DFT results

Crystal & Symmetry & Functional & Volume [Å³ per atom] \\
\hline
CrHf₄N₅ & R3̄m, No. 166 & r2SCAN & 11 \\